* SrRhO₆At (space group P312): GGA-PBEsol bulk modulus 94 GPa
* Pt2ZnSi2 (space group C2/m): GGA-PBEsol bulk modulus 162 GPa
* AgAu₃Hg₄Se₃S (space group P1): PET-MAD-S 1.6 (machine-learned potential) bulk modulus 31 GPa
* AgCdAlTe₃ (space group Cm): GGA-PBEsol bulk modulus 46 GPa
* BaSrUNiO₆ (space group F-43m): PET-OMat-S (machine-learned potential) bulk modulus 114 GPa
* Au₃Ag₇ (space group C2/m): GGA-PBEsol bulk modulus 135 GPa
* HgIn2PbI2Cl2 (space group Cm): PET-OMat-S+D3(BJ) (machine-learned potential) bulk modulus 15 GPa
* ZrHf₂SeS₅ (space group Cm): r²SCAN+D3(BJ) bulk modulus 38 GPa